## amorphous Ge36Se35Te29
r²SCAN with HSE06's shift results
remark: a learned potential made the glass; this method failed a lab check: Tauc gap, between like materials
theoretical Tauc gap: 0.810 eV

## non-crystalline 31.5B2O3·19.4Al2O3·38.7SiO2·10.5P2O5
r²SCAN with HSE06's shift results
remark: a learned potential made the glass
theoretical Tauc gap: 7.374 eV
index of refraction at 633 nm: 1.496

## amorphous Ge22Sb14Sn5Se59
r²SCAN with HSE06's shift results
remark: a learned potential made the glass; this method failed a lab check: Tauc gap, between like materials
theoretical Tauc gap: 1.347 eV

## non-crystalline Si0.86Al0.14O0.261N1.113
r²SCAN with HSE06's shift results
remark: a learned potential made the glass
theoretical Tauc gap: 4.816 eV
index of refraction at 633 nm: 1.952

## non-crystalline 52HfO2·48SiO2
r²SCAN with HSE06's shift results
remark: a learned potential made the glass
theoretical Tauc gap: 5.894 eV
index of refraction at 633 nm: 1.769

## non-crystalline 46Nb2O5·32.1ZrO2·14.6TiO2·7.3SiO2
r²SCAN with HSE06's shift results
remark: a learned potential made the glass
theoretical Tauc gap: 4.226 eV
index of refraction at 633 nm: 2.143

## amorphous As39Ge6Te55
r²SCAN with HSE06's shift results
remark: a learned potential made the glass; this method failed a lab check: Tauc gap, between like materials
theoretical Tauc gap: 0.683 eV

## non-crystalline 61Al2O3·39Y2O3
r²SCAN with HSE06's shift results
remark: a learned potential made the glass
theoretical Tauc gap: 5.765 eV
index of refraction at 633 nm: 1.807

## amorphous Ti62Ta26Al6Zr6 oxide
r²SCAN with HSE06's shift results
remark: a learned potential made the glass
theoretical Tauc gap: 4.232 eV
index of refraction at 633 nm: 2.267

## non-crystalline 30ZrO2·25HfO2·25SiO2·20MgO
r²SCAN with HSE06's shift results
remark: a learned potential made the glass
theoretical Tauc gap: 5.550 eV
index of refraction at 633 nm: 1.901

## non-crystalline 59.9SnO2·14.6In2O3·12.7Ga2O3·12.7ZnO
r²SCAN with HSE06's shift results
remark: a learned potential made the glass
theoretical Tauc gap: 2.285 eV
index of refraction at 633 nm: 2.042

## non-crystalline 61.3Al2O3·38.7SiO2
r²SCAN with HSE06's shift results
remark: a learned potential made the glass
theoretical Tauc gap: 5.829 eV
index of refraction at 633 nm: 1.644

## non-crystalline 26.6Ta2O5·46.8HfO2·26.6SiO2
r²SCAN with HSE06's shift results
remark: a learned potential made the glass
theoretical Tauc gap: 4.888 eV
index of refraction at 633 nm: 1.949

## non-crystalline 58HfO2·28.4TiO2·13.6Al2O3
r²SCAN with HSE06's shift results
remark: a learned potential made the glass
theoretical Tauc gap: 4.171 eV
index of refraction at 633 nm: 2.084

## non-crystalline 74.2SiO2·20.8Al2O3·5Li2O
r²SCAN with HSE06's shift results
remark: a learned potential made the glass
theoretical Tauc gap: 6.645 eV
index of refraction at 633 nm: 1.520

## non-crystalline 81.3ZrO2·9.9Al2O3·8.8SiO2
r²SCAN with HSE06's shift results
remark: a learned potential made the glass
theoretical Tauc gap: 5.202 eV
index of refraction at 633 nm: 2.077